Computed values

Mn₅Co₂₄ (space group I-43m, #217) / r²SCAN / shear elastic modulus 69 GPa / Young's modulus 185 GPa
Sr₃Ga₂O₆ (space group I4/mmm, #139), (001) facet / HSE06, as a correction to r2SCAN+rVV10 / HSE06-calculated ionization energy (IE) 5.06 eV / hybrid-functional (HSE06) electron affinity at the most stable facet 2.03 eV
ZrTa3Ge4 (space group Pm-3m), no spin / r²SCAN / calculated density 10.43 g/cm3 / crystal binding energy relative to isolated atoms 5.78 eV/atom / N(EF) 0.552 per eV per atom
Zn₂TiO₄ (space group C2/m, #12) / HSE / theoretical band gap 4.02 eV; vs experimental value: Zn2TiO4 (cubic inverse spinel, Fd-3m): optical gap = 3.56 eV (direct Tauc plot, phase assigned within multiphase powder, diffuse reflectance Tauc plot)
hcp Ru (space group P63/mmc), (10-12) surface / r²SCAN / γ_surf 3.34 J/m2
Sr₃W₂O₉ (space group C2/c, #15), Br interstitial (Brᵢ) / r²SCAN / volume occupied by a single inserted Br atom 121.4 Å^3 / M_tot(host cell + one Br atom) − M_tot(host cell) 1 μ_B
TbNiGe₂ (space group Cmcm, #63) / r²SCAN / formation energy from the elements -0.77 eV/atom
cubic Laves phase ErAl₂ / r²SCAN / calculated density 6.25 g/cm3 / E_hull (compound itself excluded from the hull) -95 meV atom⁻¹ / N(EF) 0.63 per eV per atom; vs experimental value: density = 6.203 g/cm³ (X-ray density)
ErPt₅Si (space group P4/mmm, #123) / r²SCAN (remark: 4f levels left out) / theoretical band gap 0.00 eV
YZr₂Ru₃ (space group P4/mmm, #123) / r²SCAN / net magnetic moment μ 0.00 μB per atom
Mo₁₆Ru₄₈O (space group P3m1, #156), spin-restricted / r²SCAN / calculated density 11.73 g/cm3 / crystal binding energy relative to isolated atoms 6.01 eV/atom / N(EF) 0.898 per eV per atom
DyNiGe₂ (space group Cmcm, #63), (001) facet, slab: large / RPBE / sulfur adsorption energy calculated with the RPBE functional -1.43 eV
tetragonal BaMoO₄, ion: Cu, by: interstitial, directions: 1 / a search for hops corrected in HSE06 (with a learned potential, which alone relaxed some or all structures) / HSE06-calculated migration energy Em of Cu_i along the easiest route 0.562 eV
Sr8Ta15AsO48 (space group P1) / r2SCANh / formation energy from the elements -3.21 eV/atom
Sc2FeAl4Si2 (space group I4/mmm) / r²SCAN / mean E_vac for a set of vacancies 1.80 eV
InOsO₄ (space group P2₁/c, #14) / r²SCAN / calculated density 8.64 g/cm3 / crystal binding energy relative to isolated atoms 5.05 eV/atom